First-principles data

| Formula | System | Method | Remark | ΔE$_{ads}$ for the molecularly adsorbed state (negative = stable) [eV] |
|---|---|---|---|---|
| amorphous SiO$_2$ with 4.1 OH/nm² | MoOCl4 adsorbed on a full inhibitor layer of (dimethylamino)trimethylsilane (bound by SiMe3(NMe2) + H* → SiC3H9* + C2H7N; 2.8 per nm²), less one molecule per cell,, 1.45 nm² cell | rev-vdW-DF2//r²SCAN+rVV10 | not checked against measurements; one patch of a glass that a learned potential made; the slab has a lower form | -0.54 |